Crystal, Symmetry, Case, Functional, Remark, Result
Nb2VO3, P4/mmm, -, "Meep, on r2SCAN+U", -, extinction ratio of the wire grid at 365 nm 20.8 dB; wire-grid transmission for the passed polarisation at 365 nm 64 %
BaLaGaO4, P212121, -, r2SCAN, -, heat of formation -2.99 eV per atom
VSi2N4, P63/mmc, -, r2SCAN+rVV10, -, bulk modulus B0 131 GPa
Cd3In, Pm-3m, -, r2SCAN+rVV10, -, "transport spin polarisation Pt (negative for minority spin) 0.00 %; rms Fermi velocity 15.83 10⁵ m/s; ωp,min over all directions 9.67 eV; resistivity–mean free path product 8.5 10⁻¹⁶ Ω m²; resistivity × electron MFP, best axis 8.5 10⁻¹⁶ Ω m²; resistivity–mean free path product along the least favorable axis 8.5 10⁻¹⁶ Ω m²"
K6Mg3As4S12, I-43d, (211) face, r2SCAN, may be polar, surface formation energy 0.49 J m-2
ZnPt3O7, R-3, -, HSE06, -, calculated minimum direct energy gap 3.20 eV
AgMg2ScSe4, Cmmm, -, r2SCAN+rVV10, -, bulk modulus B0 71 GPa
Li2BeSiO4, P21/c, (010) face, r2SCAN, -, valence band maximum below the vacuum level 6.56 eV
SrGeO3, Pm-3m, "temperature: 300, grain: 20", "Boltzmann equation in PET-MAD, on a structure that the potential relaxed and DFT didn't", -, "κl,avg (grain size 20 nm, 300 K, MLIP-BTE) 6.30 W m⁻¹ K⁻¹"
Zn2Si5O12, P21, -, r2SCAN, without LO-TO splitting, top zone-centre optical mode 1219 cm^-1
Be2SiO4, R-3, "temperature: 300, grain: 20", "Boltzmann equation in PET-MAD, on a structure that the potential relaxed and DFT didn't", -, "ratio of coherences' conductivity κC to total lattice thermal conductivity at 300 K (Boltzmann equation, machine-learned force field) 2.00 %; fraction of the scattering of heat-carrying phonons arising from four-phonon (4ph) processes at 300 K in a Boltzmann transport calculation with a machine learning interatomic potential (MLIP) 3.0 %; phonon mean free path at which the normalized cumulative κL reaches 0.5 (BTE with an MLFF, T = 300 K) 179.2 nm; a-axis lattice thermal conductivity at 300 K (BTE, machine-learned potential) 49.25 W m⁻¹ K⁻¹; bb component of the lattice thermal conductivity tensor at 300 K (BTE with MLIP force constants) 49.25 W m⁻¹ K⁻¹; phonon thermal conductivity along the c axis at 300 K from the BTE with an ML potential 81.11 W m⁻¹ K⁻¹"
RbBa3O2, Pmmn, -, r2SCAN, -, "minimum plasma frequency over polarization directions 1.72 eV; Ep,mid/Ep,max of the three principal plasma energies 0.62; solar absorptance of a flat surface 57 %; light transmittance τv of a layer of thickness 10 nm under daylight illumination 88 %; localized surface plasmon resonance quality factor −ε1/ε2 at 633 nm 0.53; reflectance at 633 nm 37 %"
NbGeAs3, R3m, -, HSE06, -, heat of formation -0.17 eV per atom
La7Mg2N8, P-3m1, "gap: HSE06, wavelength: 193, period: 100, width: 30, height: 150", "Meep, on PBEsol", -, extinction ratio of the wire grid at 193 nm 34.8 dB; wire-grid transmission for the passed polarisation at 193 nm 26 %
Mg4W2O9, C2/c, -, r2SCAN+U, -, V/N 10.7 A^3/atom
KPt2O3, R-3m, -, optB86b-vdW, -, V/N 17.3 A^3/atom